tetragonal UPTe (I4/mmm, No. 139), neutral P vacancy defect (Vac_P), 30-atom cell, from the pure elements | DFT-HSE06 (remark: doubtful: it includes the strain energy of another functional's geometry) | ΔE_f: -1.50 eV
Mo2Ru3Si3Ge2 (P2/m), neutral Ru vacancy (next to 2 Ge, 2 Mo, 4 Ru and 6 Si), 30-atom cell, from the pure elements | vdW-DF3-opt2 (remark: doubtful: it includes the strain energy of another functional's geometry) | ΔE_f: 1.78 eV
tetragonal FeAlO4 (I4_1md, No. 109), neutral O vacancy defect (Vac_O) (next to 2 Al and 1 Fe), 36-atom cell, from the pure elements | DFT-PBEsol (remark: not the ground state) | ΔE_f: 1.51 eV
Pd3Ni (P4/mmm), neutral Pd vacancy (next to 12 Pd), 32-atom cell, Pd-rich | PET-OMat-S (machine-learned potential) | ΔE_f: 1.29 eV
RhPtPdSn (Pmmm), neutral Rh-on-Sn antisite, 32-atom cell, from the pure elements | N12 (remark: doubtful: it includes the strain energy of another functional's geometry) | ΔE_f: 2.72 eV
TiNbMo2Al12 (I4/mmm), neutral N interstitial, 32-atom cell, from the pure elements | revTPSS (remark: doubtful: it includes the strain energy of another functional's geometry) | ΔE_f: 0.09 eV
La2RhPtP2 (P3m1), neutral Rh vacancy, 54-atom cell, from the pure elements | DFT-r2SCAN | ΔE_f: 1.04 eV
NbSn5 (Pmma), neutral O interstitial, 24-atom cell, Sn-rich | optPBE-vdW (remark: doubtful: it includes the strain energy of another functional's geometry) | ΔE_f: -1.95 eV